DFT results

compound  symmetry  method  result
monoclinic C₁₃H₉CoN₅O₅  C2/c  r²SCAN+rVV10  elastic shear modulus 14.6 GPa; modulus of elasticity in tension 38.4 GPa; transverse contraction ratio 0.31; mass per unit volume 2.01 g/cm3; incompressibility K 25.0 GPa; universal anisotropy index A^U 7.1
SrGd2O4  Fd-3m  HSE  calculated band gap 4.9 eV